DFT results

Ag₂HgGeTe₃S (P1)
functional: PET-OMAD-S (machine-learned potential)
G_H: 11.30 GPa
polycrystalline Young's modulus (Hill): 30.89 GPa
maximum zone-centre phonon frequency ω_max of the modelled cell: 320.1 cm^-1
mixing enthalpy with respect to I4̄ Ag₂HgGeTe₄ and I4̄ Ag₂HgGeS₄: 10.75 meV atom⁻¹
Poisson's ratio from the Hill-averaged bulk and shear moduli: 0.367
isotropic aggregate V_P: 2.880 km s⁻¹

CsLuTe₂ (P6₃/mmc)
functional: PET-OMat-S (machine-learned potential)
G_H: 15.94 GPa
polycrystalline Young's modulus (Hill): 40.01 GPa
single-crystal elastic constant C11: 46.81 GPa
single-crystal elastic constant C12: 16.74 GPa
single-crystal elastic constant C13: 16.69 GPa
single-crystal elastic constant C33: 51.32 GPa

GaAl3BAs5 (Imm2)
functional: PET-MAD-S 1.6 (machine-learned potential)
G_H: 49.36 GPa
polycrystalline Young's modulus (Hill): 121.5 GPa
Poisson's ratio from the Hill-averaged bulk and shear moduli: 0.230
Vickers hardness (empirical model): 7.454 GPa
isotropic aggregate V_P: 5.759 km s⁻¹
aggregate shear-wave velocity V_S: 3.410 km s⁻¹

BeAg₂SnS₄ (I4̄)
functional: PET-MAD-S 1.6 (machine-learned potential)
G_H: 19.68 GPa
polycrystalline Young's modulus (Hill): 53.28 GPa
single-crystal elastic constant C11: 81.93 GPa
single-crystal elastic constant C12: 54.23 GPa
single-crystal elastic constant C13: 51.34 GPa
single-crystal elastic constant C33: 70.65 GPa

Mo2Cr3C2 (C2/m)
functional: PET-OMat-S (machine-learned potential)
G_H: 138.2 GPa
polycrystalline Young's modulus (Hill): 359.0 GPa
Poisson's ratio from the Hill-averaged bulk and shear moduli: 0.299
isotropic aggregate V_P: 7.580 km s⁻¹
aggregate shear-wave velocity V_S: 4.058 km s⁻¹
θ_D from elastic constants: 615.9 K

Y₂Se₂Te (Immm)
functional: hybrid DFT (HSE06)
G_H: 22.64 GPa
polycrystalline Young's modulus (Hill): 57.54 GPa
Poisson's ratio from the Hill-averaged bulk and shear moduli: 0.271
isotropic aggregate V_P: 3.879 km s⁻¹
aggregate shear-wave velocity V_S: 2.175 km s⁻¹
θ_D from elastic constants: 226.6 K

La2In2Zn2TeSe5 (Pm)
functional: MACE-MPA-0 (machine-learned potential)
G_H: 12.32 GPa
polycrystalline Young's modulus (Hill): 30.38 GPa
maximum zone-centre phonon frequency ω_max of the modelled cell: 194.7 cm^-1
mixing enthalpy with respect to P21/m LaInZnTe₃ and P21/m LaInZnSe₃: 8.569 meV atom⁻¹
Poisson's ratio from the Hill-averaged bulk and shear moduli: 0.233
isotropic aggregate V_P: 2.664 km s⁻¹

K5H3F2 (C2/m)
functional: SevenNet-0+D3(BJ) (machine-learned potential)
G_H: 12.25 GPa
polycrystalline Young's modulus (Hill): 31.57 GPa
Poisson's ratio from the Hill-averaged bulk and shear moduli: 0.289
isotropic aggregate V_P: 4.646 km s⁻¹
aggregate shear-wave velocity V_S: 2.531 km s⁻¹
θ_D from elastic constants: 306.9 K

CrTiCN (P4mm)
functional: DFT (r2SCAN)
remark: doubtful
G_H: 180.9 GPa
polycrystalline Young's modulus (Hill): 438.9 GPa
single-crystal elastic constant C11: 501.5 GPa
single-crystal elastic constant C12: 154.1 GPa
single-crystal elastic constant C13: 116.1 GPa
single-crystal elastic constant C33: 515.9 GPa

Cs₃H₂F (Immm)
functional: PET-MAD-S 1.6 (machine-learned potential)
G_H: 7.83 GPa
polycrystalline Young's modulus (Hill): 19.41 GPa
Poisson's ratio from the Hill-averaged bulk and shear moduli: 0.238
isotropic aggregate V_P: 2.430 km s⁻¹
aggregate shear-wave velocity V_S: 1.424 km s⁻¹
θ_D from elastic constants: 151.2 K

Co3PtCu3 (R3m)
functional: EAM (force field)
G_H: 52.07 GPa
polycrystalline Young's modulus (Hill): 139.7 GPa
single-crystal elastic constant C11: 237.5 GPa
single-crystal elastic constant C12: 114.2 GPa
single-crystal elastic constant C13: 89.31 GPa
single-crystal elastic constant C33: 259.4 GPa

LaAuAgGe₂ (I4̄m2)
functional: PET-OMAD-S (machine-learned potential)
G_H: 36.84 GPa
polycrystalline Young's modulus (Hill): 97.46 GPa
single-crystal elastic constant C11: 140.7 GPa
single-crystal elastic constant C12: 52.64 GPa
single-crystal elastic constant C13: 75.41 GPa
single-crystal elastic constant C33: 138.9 GPa

W₃Al₈ (C2/m)
functional: PET-MAD-S 1.6 (machine-learned potential)
G_H: 107.0 GPa
polycrystalline Young's modulus (Hill): 259.4 GPa
Poisson's ratio from the Hill-averaged bulk and shear moduli: 0.212
isotropic aggregate V_P: 6.139 km s⁻¹
aggregate shear-wave velocity V_S: 3.712 km s⁻¹
θ_D from elastic constants: 496.3 K

TaSiGe (P3₁12)
functional: PET-OMat-S (machine-learned potential)
G_H: 108.7 GPa
polycrystalline Young's modulus (Hill): 267.6 GPa
mixing enthalpy with respect to P6422 TaSi₂ and P6422 TaGe₂: 30.41 meV atom⁻¹
Poisson's ratio from the Hill-averaged bulk and shear moduli: 0.232
isotropic aggregate V_P: 5.572 km s⁻¹
aggregate shear-wave velocity V_S: 3.293 km s⁻¹

Ba2Sr2P2O (I4/mmm)
functional: optB88-vdW
G_H: 31.73 GPa
polycrystalline Young's modulus (Hill): 78.82 GPa
single-crystal elastic constant C11: 109.7 GPa
single-crystal elastic constant C12: 25.11 GPa
single-crystal elastic constant C13: 23.37 GPa
single-crystal elastic constant C33: 96.22 GPa

Rb₂CdF₂Cl₂ (I4/mmm)
functional: PET-MAD-S 1.6 (machine-learned potential)
G_H: 15.69 GPa
polycrystalline Young's modulus (Hill): 39.96 GPa
single-crystal elastic constant C11: 62.20 GPa
single-crystal elastic constant C12: 27.80 GPa
single-crystal elastic constant C13: 11.84 GPa
single-crystal elastic constant C33: 45.32 GPa